When a Ga atom (neighbours O at 1.81, 1.87 and 1.87 Å; nearest metal Ga at 2.92 Å; 2.26 Å from the defect) with the most spin in its sphere at an O vacancy holding one H (charge 0; as H on metal; the missing O was bonded to 2 Ga and 1 Zn; nearest metals Ga at 1.7 Å, Zn at 2.0 Å, Ga at 2.3 Å, Zn at 3.0 Å and Zn at 3.4 Å) in low-density non-crystalline InGaZnO₄ (mass density 5.24 g/cm³) is calculated with LAK on r²SCAN geometries (remark: a learned potential made the glass; it may ionize in a larger cell; this form is never the stable one in HSE06), the net s spin on the atom (in its PAW sphere) is 0.053 electrons, the net p spin on the atom (in its PAW sphere) is 0.071 electrons and the net d spin on the atom (in its PAW sphere) is 0.012 electrons.